Calculated properties

Crystal	System	Method	Remark	Result
α-cristobalite SiO$_2$(101) slab bearing 4.9 single silanols (≡Si-OH) per square nanometer of surface	band of the antisymmetric Ru-C stretch of C bonded to O and Ru (mixed with the torsion of OH bonded to Si; one mode per cell) at the reacting site after the step Ru(chd)(CO)3 → Ru(chd)(CO)2* + CO (chd = 1,3-cyclohexadiene), cell covering 1.6 square nanometres	rev-vdW-DF2	not checked against measurements; the product may have lower forms	surface-normal component of the infrared intensity per cell 1.9 km/mol
Ru(0001), with a quarter layer of O in hcp hollows (2×2)	band of the in-plane vibration of H bonded to three Ru (the lower in wavenumber of 2 such; one mode per cell) at the reacting site after the step RuCp2 → C10H9Ru* + H* (RuCp2 dissociates at a C-H bond of a ring), 1.0 nm² cell	rev-vdW-DF2	not checked against measurements; the product may have lower forms	surface-normal component of the infrared intensity per cell 0.1 km/mol
hydroxylated monoclinic HfO2(-111), with 2.3 terminal OH and 2.3 bridging OH per nm²	band of the C-H stretch of CH3 bonded to Al and Hf (the lower in wavenumber of 2 such; one mode per cell) at the reacting site after the step O-H* + AlMe3 → O-AlMe2* + CH4, 1.3 nm² cell	DFT (PBEsol)	not checked against measurements; the product may have lower forms	surface-normal component of the infrared intensity per cell 5.8 km/mol
clean Si(001)-2×1	band of the symmetric Ge-H stretch of GeH2 bonded to two Ge (one mode per cell) at the reacting site after the step Ge2H6(g) → Ge2H5* + H* (at the two atoms of one dimer (bare Ge and bare Ge)), 2.4 nm² cell	DFT (PBEsol)	not checked against measurements; the product may have lower forms	surface-normal component of the infrared intensity per cell 21 km/mol
bare Mo(110) surface	band of the umbrella of CH3 bonded to Si (one mode per cell) at the reacting site before the step Cl* + SiMe3* → SiMe3Cl (earlier: SiMe3Cl dissociates at its bond to Cl), cell covering 1.1 square nanometres	DFT (PBEsol)	not checked against measurements	surface-normal component of the infrared intensity per cell 2.4 km/mol
β-Si3N4(10-10) with 4.5 NH2 and 4.5 NH per nm²	band of the N-H stretch of weakly hydrogen-bonded NH bonded to two Si (3 modes per cell) at the reacting site after the step N-H* + HfCl4 → N-HfCl3* + HCl, 1.3 nm² cell	r2SCAN+rVV10	not checked against measurements; the product may have lower forms	surface-normal component of the infrared intensity per cell 110 km/mol
hydroxyl-covered (0001) face of alpha-Al$_2$O$_3$ with 15.3 bridged OH groups/nm²	band of the O-H stretch of hydrogen-bonded OH bonded to two Al (the lower in wavenumber of 2 such; one mode per cell) at the reacting site after the step O-H* + MoOCl4 → O-MoOCl3* + HCl, cell covering 1.4 square nanometres	DFT (PBEsol)	not checked against measurements; the product may have lower forms; rough, from few k-points	in-plane IR intensity per cell (x + y) 530 km/mol
amorphous InGaZnO$_4$ surface carrying 6.9 × 10¹⁴ OH/cm²	band of the Al-C stretch of CH3 bonded to Al (mixed with the skeletal bend at Al bonded to C and three O; rock of CH3 bonded to Al; one mode per cell) at the reacting site before the step O-AlMe(OiPr)* + H2O → O-Al(OH)(OiPr)* + CH4 (earlier: AlMe2(OiPr) monomer binds at O-H and loses Me as CH4), cell covering 1.2 square nanometres	DFT (PBEsol)	not checked against measurements; one small patch, and a learned potential made the glass	surface-normal component of the infrared intensity per cell 19 km/mol